Calculated properties

TaN (#187), bismuth diffusion by exchange with a vacancy, Ta-site species + V_Ta pair, chemical-potential range cut off by elemental precipitation or spontaneous vacancies, stability against other compounds not imposed
functional: RPBE on r²SCAN geometries
remark: the same calculation in r2SCAN missed its lab check; a structure wasn't relaxed in its final electronic state; diffusion in real samples may be far faster
activation energy of diffusion with equilibrium vacancies, Ta-rich: 5.86 eV
activation energy of diffusion with equilibrium vacancies, N-rich: 3.97 eV

Ru2Al3 (#139), magnesium diffusion by exchange with a vacancy, Al-site species + V_Al pair, chemical-potential range cut off by elemental precipitation or spontaneous vacancies, stability against other compounds not imposed
functional: r²SCAN
remark: this method missed its lab check; an upper bound; diffusion in real samples may be far faster
activation energy of diffusion with equilibrium vacancies, Ru-rich: 3.00 eV
activation energy of diffusion with equilibrium vacancies, Al-rich: 4.28 eV

NbN (#187), yttrium diffusion by exchange with a vacancy, Nb-site species + V_Nb pair, chemical-potential range cut off by elemental precipitation or spontaneous vacancies, stability against other compounds not imposed
functional: r²SCAN
remark: this method missed its lab check; diffusion in real samples may be far faster
activation energy of diffusion with equilibrium vacancies, Nb-rich: 5.97 eV
activation energy of diffusion with equilibrium vacancies, N-rich: 3.31 eV

Ti2AlN (#194), gallium diffusion by exchange with a vacancy, replacing aluminum, with an aluminum-site vacancy as its partner
functional: r²SCAN
remark: this method missed its lab check; diffusion in real samples may be far faster
activation energy for diffusion including the vacancy formation energy relative to bulk aluminum: 3.97 eV

TiC (#225), antimony diffusion by exchange with a vacancy, C-site species + V_C pair, chemical-potential range cut off by elemental precipitation or spontaneous vacancies, stability against other compounds not imposed
functional: r²SCAN
remark: this method missed its lab check; diffusion in real samples may be far faster
activation energy of diffusion with equilibrium vacancies, Ti-rich: 2.85 eV
activation energy of diffusion with equilibrium vacancies, C-rich: 3.65 eV

RhSi (#62), zinc diffusion by exchange with a vacancy, Si-substitutional, in a pair with V_Si, axes chosen so that c > a > b, rich limits at Δμi = 0 or zero vacancy formation energy, whichever is reached first, without other compounds
functional: PBEsol on r²SCAN geometries
remark: the same calculation in r2SCAN missed its lab check; diffusion in real samples may be far faster
activation energy of diffusion with equilibrium vacancies, Rh-rich: 2.18 eV
activation energy of diffusion with equilibrium vacancies, Si-rich: 3.95 eV

ZrSi2 (#63), cobalt diffusion by exchange with a vacancy, substitutional on the Si site, bound to V_Si, lattice parameters c < a < b, chemical-potential bounds set by elemental phases or spontaneous vacancies, no competing compounds
functional: optB86b-vdW on r²SCAN geometries
remark: the same calculation in r2SCAN missed its lab check; diffusion in real samples may be far faster
activation energy of diffusion with equilibrium vacancies, Zr-rich: 1.27 eV
activation energy of diffusion with equilibrium vacancies, Si-rich: 2.27 eV

CoSi2 (Fm-3m), Ca migration by the vacancy mechanism, on Si's site, paired with a vacancy of Si, rich limits set by the pure elements or spontaneous vacancies, ignoring other compounds
functional: RPBE on r²SCAN geometries
remark: the same calculation in r2SCAN missed its lab check; an upper bound; diffusion in real samples may be far faster
activation energy of diffusion with equilibrium vacancies, Co-rich: 1.55 eV
activation energy of diffusion with equilibrium vacancies, Si-rich: 2.17 eV

V2N (#162), lithium diffusion by exchange with a vacancy, at a V lattice site with a paired V vacancy, rich limits bounded by the pure elements or by spontaneously forming vacancies, no competing compounds included
functional: optB86b-vdW on r²SCAN geometries
remark: the same calculation in r2SCAN missed its lab check; a structure wasn't relaxed in its final electronic state; diffusion in real samples may be far faster
activation energy of diffusion with equilibrium vacancies, V-rich: 5.35 eV
activation energy of diffusion with equilibrium vacancies, N-rich: 3.70 eV

Mo2C (Pbcn), Re migration by the vacancy mechanism, on Mo's site, paired with a vacancy of Mo, axes a < c < b, rich limits set by the pure elements or spontaneous vacancies, ignoring other compounds
functional: RPBE on r²SCAN geometries
remark: the same calculation in r2SCAN missed its lab check; diffusion in real samples may be far faster
activation energy of diffusion with equilibrium vacancies, Mo-rich: 4.96 eV
activation energy of diffusion with equilibrium vacancies, C-rich: 4.68 eV

ScAl (#221), chromium diffusion by exchange with a vacancy, Al-site species + V_Al pair, chemical-potential range cut off by elemental precipitation or spontaneous vacancies, stability against other compounds not imposed
functional: RPBE on r²SCAN geometries
remark: the same calculation in r2SCAN missed its lab check; the whole cell distorts, so it may depend on the cell's size; an upper bound; diffusion in real samples may be far faster
activation energy of diffusion with equilibrium vacancies, Sc-rich: 2.88 eV
activation energy of diffusion with equilibrium vacancies, Al-rich: 3.75 eV

AuAl2 (Fm-3m), Ga migration by the vacancy mechanism, on Al's site, paired with a vacancy of Al, rich limits set by the pure elements or spontaneous vacancies, ignoring other compounds
functional: PBEsol on r²SCAN geometries
remark: the same calculation in r2SCAN missed its lab check; diffusion in real samples may be far faster
activation energy of diffusion with equilibrium vacancies, Au-rich: 2.13 eV
activation energy of diffusion with equilibrium vacancies, Al-rich: 2.81 eV

Ta2C (#164), iron diffusion by exchange with a vacancy, Ta-site species + V_Ta pair, chemical-potential range cut off by elemental precipitation or spontaneous vacancies, stability against other compounds not imposed
functional: optB86b-vdW on r²SCAN geometries
remark: the same calculation in r2SCAN missed its lab check; diffusion in real samples may be far faster
activation energy of diffusion with equilibrium vacancies, Ta-rich: 7.75 eV
activation energy of diffusion with equilibrium vacancies, C-rich: 6.75 eV

RuTi (#221), lithium diffusion by exchange with a vacancy, Ti-site species + V_Ti pair, chemical-potential range cut off by elemental precipitation or spontaneous vacancies, stability against other compounds not imposed
functional: PBEsol on r²SCAN geometries
remark: the same calculation in r2SCAN missed its lab check; may not be converged with the cell's size; an upper bound; diffusion in real samples may be far faster
activation energy of diffusion with equilibrium vacancies, Ru-rich: 5.37 eV
activation energy of diffusion with equilibrium vacancies, Ti-rich: 6.88 eV

Mo3Al (#223), silicon diffusion by exchange with a vacancy, solute Si substituted for Mo plus an Mo vacancy as the starting pair, whose minimum-energy configuration has Si on the Al site, rich conditions bounded by the pure elements or by vacancies forming spontaneously, ignoring competing phases
functional: optB86b-vdW on r²SCAN geometries
remark: the same calculation in r2SCAN missed its lab check; an upper bound; diffusion in real samples may be far faster
activation energy of diffusion with equilibrium vacancies, Mo-rich: 4.74 eV
activation energy of diffusion with equilibrium vacancies, Al-rich: 4.44 eV

NbSi2 (#180), rhodium diffusion by exchange with a vacancy, Nb-site species + V_Nb pair, chemical-potential range cut off by elemental precipitation or spontaneous vacancies, stability against other compounds not imposed
functional: r²SCAN
remark: this method missed its lab check; an upper bound; diffusion in real samples may be far faster
activation energy of diffusion with equilibrium vacancies, Nb-rich: 8.52 eV
activation energy of diffusion with equilibrium vacancies, Si-rich: 6.91 eV

Ir (#225), osmium diffusion by exchange with a vacancy, replacing iridium, with an iridium-site vacancy as its partner
functional: r²SCAN
remark: this method missed its lab check on differences between solutes
Q with thermal equilibrium vacancies: 4.85 eV
extrinsic diffusion activation energy (fixed vacancy concentration): 3.20 eV

Al (#225), cobalt diffusion by exchange with a vacancy, replacing aluminum, with an aluminum-site vacancy as its partner
functional: RPBE on r²SCAN geometries
remark: the same calculation in r2SCAN missed its lab check on differences between solutes
Q with thermal equilibrium vacancies: 1.84 eV
extrinsic diffusion activation energy (fixed vacancy concentration): 1.29 eV

MoC (P-6m2), Li migration by the vacancy mechanism, on Mo's site, paired with a vacancy of Mo, rich limits set by the pure elements or spontaneous vacancies, ignoring other compounds
functional: RPBE on r²SCAN geometries
remark: the same calculation in r2SCAN missed its lab check; diffusion in real samples may be far faster
activation energy of diffusion with equilibrium vacancies, Mo-rich: 7.56 eV
activation energy of diffusion with equilibrium vacancies, C-rich: 7.19 eV

Mo3Si (Pm-3n), V migration by the vacancy mechanism, on Mo's site, paired with a vacancy of Mo, rich limits set by the pure elements or spontaneous vacancies, ignoring other compounds
functional: RPBE on r²SCAN geometries
remark: the same calculation in r2SCAN missed its lab check; diffusion in real samples may be far faster
activation energy of diffusion with equilibrium vacancies, Mo-rich: 4.82 eV
activation energy of diffusion with equilibrium vacancies, Si-rich: 4.42 eV

MoN (#62), platinum diffusion by exchange with a vacancy, Mo-site substitution plus Mo vacancy, b < c < a cell convention, element-rich limits at the elemental phases or spontaneous vacancy onset, ignoring other compounds
functional: optB86b-vdW on r²SCAN geometries
remark: the same calculation in r2SCAN missed its lab check; the perfect host can distort, which makes this less sure; a structure wasn't relaxed in its final electronic state; diffusion in real samples may be far faster
activation energy of diffusion with equilibrium vacancies, Mo-rich: 3.35 eV
activation energy of diffusion with equilibrium vacancies, N-rich: 2.28 eV

Ti3SiC2 (P63/mmc), La migration by the vacancy mechanism, on Si's site, paired with a vacancy of Si
functional: r²SCAN
remark: this method missed its lab check; diffusion in real samples may be far faster
activation energy for diffusion including the vacancy formation energy relative to bulk silicon: 2.65 eV

TiN (#225), iridium diffusion by exchange with a vacancy, N-site species + V_N pair, chemical-potential range cut off by elemental precipitation or spontaneous vacancies, stability against other compounds not imposed
functional: PBEsol on r²SCAN geometries
remark: the same calculation in r2SCAN missed its lab check; diffusion in real samples may be far faster
activation energy of diffusion with equilibrium vacancies, Ti-rich: 3.07 eV
activation energy of diffusion with equilibrium vacancies, N-rich: 5.61 eV

WC (P-6m2), In migration by the vacancy mechanism, on C's site, paired with a vacancy of C, rich limits set by the pure elements or spontaneous vacancies, ignoring other compounds
functional: PBEsol on r²SCAN geometries
remark: the same calculation in r2SCAN missed its lab check; an upper bound; diffusion in real samples may be far faster
activation energy of diffusion with equilibrium vacancies, W-rich: 4.81 eV
activation energy of diffusion with equilibrium vacancies, C-rich: 5.30 eV

TiAl3 (I4/mmm), Sc migration by the vacancy mechanism, on Al's site, paired with a vacancy of Al, rich limits set by the pure elements or spontaneous vacancies, ignoring other compounds
functional: PBEsol on r²SCAN geometries
remark: the same calculation in r2SCAN missed its lab check; an upper bound; diffusion in real samples may be far faster
activation energy of diffusion with equilibrium vacancies, Ti-rich: 2.95 eV
activation energy of diffusion with equilibrium vacancies, Al-rich: 3.49 eV

Zr (#194), osmium diffusion by exchange with a vacancy, replacing zirconium, with a zirconium-site vacancy as its partner
functional: PBEsol on r²SCAN geometries
remark: the same calculation in r2SCAN missed its lab check on differences between solutes
Q with thermal equilibrium vacancies: 2.99 eV
extrinsic diffusion activation energy (fixed vacancy concentration): 0.81 eV

TaSi2 (#180), niobium diffusion by exchange with a vacancy, Ta-site species + V_Ta pair, chemical-potential range cut off by elemental precipitation or spontaneous vacancies, stability against other compounds not imposed
functional: r²SCAN
remark: this method missed its lab check; an upper bound; diffusion in real samples may be far faster
activation energy of diffusion with equilibrium vacancies, Ta-rich: 9.08 eV
activation energy of diffusion with equilibrium vacancies, Si-rich: 7.70 eV

Mo (Im-3m), K migration by the vacancy mechanism, on Mo's site, paired with a vacancy of Mo
functional: optB86b-vdW on r²SCAN geometries
remark: the same calculation in r2SCAN missed its lab check on differences between solutes
Q with thermal equilibrium vacancies: 3.69 eV
extrinsic diffusion activation energy (fixed vacancy concentration): 0.79 eV

Ni2Al3 (#164), palladium diffusion by exchange with a vacancy, Al-site species + V_Al pair, chemical-potential range cut off by elemental precipitation or spontaneous vacancies, stability against other compounds not imposed
functional: optB86b-vdW on r²SCAN geometries
remark: the same calculation in r2SCAN missed its lab check; diffusion in real samples may be far faster
activation energy of diffusion with equilibrium vacancies, Ni-rich: 2.79 eV
activation energy of diffusion with equilibrium vacancies, Al-rich: 3.82 eV

NbAl3 (#139), gold diffusion by exchange with a vacancy, Al-site species + V_Al pair, chemical-potential range cut off by elemental precipitation or spontaneous vacancies, stability against other compounds not imposed
functional: r²SCAN
remark: this method missed its lab check; diffusion in real samples may be far faster
activation energy of diffusion with equilibrium vacancies, Nb-rich: 3.59 eV
activation energy of diffusion with equilibrium vacancies, Al-rich: 4.23 eV

IrSi (#62), magnesium diffusion by exchange with a vacancy, Si-substitutional, in a pair with V_Si, axes chosen so that c > a > b, rich limits at Δμi = 0 or zero vacancy formation energy, whichever is reached first, without other compounds
functional: PBEsol on r²SCAN geometries
remark: the same calculation in r2SCAN missed its lab check; an upper bound; diffusion in real samples may be far faster
activation energy of diffusion with equilibrium vacancies, Ir-rich: 3.21 eV
activation energy of diffusion with equilibrium vacancies, Si-rich: 4.66 eV